TiTaV2O6 (R3) / DFT (LDA) / DOS within ~0.4 eV of E_F: 0.607 states/eV per atom / spin polarization near E_F: 29.95 % / largest local magnetic moment (spin contribution): 1.893 μ_B